r2SCAN run on monoclinic Ta3VSe10 (tantalum vanadium selenide) (space group Pm) finished: density of states within about 0.4 eV of the Fermi level = 0.454 states/eV per atom
LDA run on trigonal CaZn2N2 (calcium zinc nitride) (space group P-3m1) finished: hole mass (harmonic mean over directions) = 0.244 m_e
PBE run on monoclinic Mn-Ir-Cu compound Mn2IrCu (space group C2/m) finished: net magnetic moment = 0.00 μB per atom
GW (G0W0@PBEsol) run on matlockite-type YOCl, ε_biax = -1.5% in the (001) plane finished: calculated band gap = 6.57 eV
revPBE run on cubic Al4Sb3As (space group P-43m) finished: calculated smallest direct gap = 1.009 eV
PET-OMat-S (machine-learned potential) run on orthorhombic CaMgB8 (calcium magnesium boride) (space group Pmn21) finished: volume = 9.4 Å³ per atom
PBEsol run on rhombohedral TaNb2C3 (tantalum niobium carbide) (space group R32), +1.5% strain applied along the [0001] axis (remark: without LO-TO splitting) finished: highest zone-center phonon frequency = 511 cm⁻¹
PBEsol run on tetragonal SrNbO3 (strontium niobium oxide) (space group P4/mbm), lattice parameters set to SrRuO3 values finished: calculated band gap = 0.00 eV
revPBE run on tetragonal Ru-Al compound RuAl2 (space group I4/mmm), pressurized to 12 GPa (remark: without LO-TO splitting) finished: highest zone-center phonon frequency = 466 cm⁻¹
r2SCAN run on L21 LuCu2In (remark: doubtful: it includes the strain energy of another functional's geometry) finished: formation energy = -0.36 eV per atom
WC run on B2 AlNi (space group Pm-3m), ε_biax = +3% in the (111) plane finished: density of states within about 0.2 eV of the Fermi level = 0.442 states/eV per atom, mean Fermi velocity = 7.038 10⁵ m/s
WC run on cubic Co-Cu compound CoCu (space group Pm-3m) finished: net magnetic moment = 0.74 μB per atom
r2SCAN run on cubic Rb2AgYCl6 (rubidium silver yttrium chloride) (space group Fm-3m), lattice parameters set to Rb2AgSbCl6 values finished: hole mass (harmonic mean over directions) = 0.945 m_e
LDA run on PbGe2C (space group P3m1) finished: lowest optical phonon at the zone centre (negative if imaginary) = 39.75 cm⁻¹
r2SCAN run on Ta3SbS10 (space group P4mm) (remark: doubtful: it includes the strain energy of another functional's geometry) finished: formation energy = -0.37 eV per atom
PBEsol run on TiMoC2 (space group R-3m), at 9 GPa finished: density of states within about 0.2 eV of the Fermi level = 0.320 states/eV per atom, mean Fermi velocity = 5.442 10⁵ m/s